First-principles data

Ga2AlB2P5 in R3m, #160, (11-20) surface, thickness t = 3.6 Å by DFT-PBE -> electron affinity χ 4.1 eV
In2GaAlO4 in P-3m1, #164, V_O^{×} (next to 3 Ga), 32-atom simulation cell by DFT-PBEsol -> calculated electronic gap between occupied and empty levels 0.000 eV
YSc4N5 in C2/m, #12, (1 0 0) surface, thickness t = 18.8 Å by PET-OMAD-S (machine-learned potential) -> surface energy γ 3.0 J m-2
PtSeTe in Cm, #8, (0 1 0) surface, thickness t = 3.9 Å by DFT-PBEsol -> surface energy γ 0.6 J m-2
SrCuSb in P6_3/mmc, #194, Ge_Sb, 1/8 substitution by MACE-MPA-0 (machine-learned potential) -> substitutional energy 0.9 eV
WSeS, 2D sheet by DFT-r2SCAN (remark: doubtful) -> electron affinity χ 3.9 eV
brucite (MgH2O2) by optB86b-vdW -> effective mass of electrons 0.44 m_0
In2GaAsP2 in Cc, #9, (0 1 0) surface, thickness t = 12.3 Å by DFT-r2SCAN -> valence band maximum below the vacuum level 5.4 eV
PdCo2 in P6_3/mmc, #194 by DFT-PBEsol -> DOS near EF (about ±0.2 eV) 1.238 states/eV per atom, spin polarisation near the Fermi level -78.57 %, maximum local spin moment 1.895 Bohr magnetons
AlInGa2S6 in R3, #146, In_i^{×}, 30-atom supercell, referenced to the pure elements by PBEsol+D3 (remark: doubtful: it includes the strain energy of another functional's geometry) -> formation energy 1.9 eV
WMoN2 in P3m1, #156 by MACE-MPA-0 (machine-learned potential) (remark: without LO-TO splitting) -> highest optical phonon frequency at Γ 539 1/cm
Na2Au2TeSe in Amm2, (010) surface, 9.3 Å film by DFT-PBE -> average nearest-neighbor distance ⟨dNN⟩ 2.680 Å, extent of the slab's atomic coordinates along the surface normal 8.088 Å, min. internuclear distance 2.458 Å